HSE06@PBE predicts that Ta₂LiRbO₆ (Fm-3m) (at a pressure of 2.5 GPa) has a calculated band gap of 4.0 eV.
PBE0@PBE predicts that GeSi₃O₈ (Immm) has a calculated band gap of 6.6 eV.
DFT-r2SCAN gives Mo₄TaTi (Amm2) (+1.6% strain applied along the [001] axis) a calculated band gap of 0.0 eV.
DFT-PBEsol predicts that AlNbTiC (P-6m2) (biaxially strained by -0.8% in the (0001) plane) has a calculated band gap of 0.0 eV.
DFT-HSE06 predicts that a two-dimensional (2D) nanosheet of HfS₂ has a calculated band gap of 2.0 eV.
DFT-HSE06 gives Os₂Bi₂O₇ pyrochlore (biaxially strained by +0.75% in the (001) plane) a calculated band gap of 0.0 eV.
DFT-HSE06 predicts that a two-dimensional (2D) nanosheet of Sc₂SnTe₄ has a calculated band gap of 1.1 eV.
PBE+U gives K2NiF4-type MnK₂F₄ (biaxially strained by +1% in the (001) plane) a calculated band gap of 3.8 eV.
DFT-PBEsol predicts that V₂Se₈I (I422) has a calculated band gap of 0.0 eV.
DFT-HSE06 predicts that Bi₃Al₂Ga (Imm2) (using the GaAl₂Sb₃ cell parameters) has a calculated band gap of 0.3 eV.
DFT-PBE gives FeNi₃ (R-3m) (-3.6% strain applied along the [0001] axis) a calculated band gap of 0.0 eV.
SCAN gives TiSiC₂ (P6₃mc) (using the HfSiC₂ cell parameters) a calculated band gap of 1.3 eV.
DFT-PBEsol gives cubic perovskite KGeI₃ a calculated band gap of 0.3 eV.
DFT-r2SCAN predicts that a two-dimensional (2D) nanosheet of SnZrSe₄ (in-plane εxx = εyy = -1.2%) has a calculated band gap of 0.0 eV.
DFT-HSE06 predicts that a two-dimensional (2D) nanosheet of MoTe₂ (in-plane εxx = εyy = +1.2%) has a calculated band gap of 1.4 eV.
TPSS gives MoSi (P213) a calculated band gap of 0.0 eV.
optB88-vdW gives rocksalt PbTe (uniaxial ε_[001] = +2%, ε⊥ = 0) a calculated band gap of 0.9 eV. Experimentally, unstrained PbTe (rock-salt, Fm-3m) has a band gap of 0.3 eV.
PBE+D3(BJ) predicts that BiAgO₂ (P4mm) (using the AuBiO₂ cell parameters) (remark: doubtful: the gap is so narrow that the bands may be crossed or inverted) has a calculated band gap of 0.1 eV.
HSE03 gives InBN₂ (P3m1) a calculated band gap of 1.7 eV.
GW (G0W0 from PBE) predicts that PdCs₂C₂ (P-3m1) has a calculated band gap of 2.3 eV.
optB86b-vdW gives MoTiP (Pmn2₁) (biaxially strained by +2.4% in the (001) plane) a calculated band gap of 0.0 eV.
DFT-HSE06 gives La2RuAlO6 (P4/mmm) a calculated band gap of 0.0 eV.
DFT-PBE predicts that CuPt-ordered InGaP2 (R3m) has a calculated band gap of 0.5 eV. Experiment gives it a band gap of 1.85 eV (CuPt-ordered, 298 K, ordered alloy, smallest gap observed).
DFT-PBE predicts that CdSnCaO₃ (P4mm) has a calculated band gap of 0.2 eV.